{"compound": "sodium trichloride", "space_group": "R-3m, #166", "system": "uniaxially strained by +0.5% along [1-100]", "method": "DSH", "calculated Eg (direct) [eV]": 5.542}
{"compound": "tritin tetroxide", "space_group": "P21/c, #14", "system": "uniaxially strained by -1.5% along [001]", "method": "B3LYP", "calculated Eg (direct) [eV]": 3.354}
{"compound": "Cd2Sn2AsSb3", "space_group": "C2, #5", "system": "ε_biax = -1.5% in the (100) plane", "method": "HSE06", "calculated Eg (direct) [eV]": 0.199}
{"compound": "CsRbAgSb", "space_group": "P21/m, #11", "method": "HSE06", "calculated Eg (direct) [eV]": 1.754}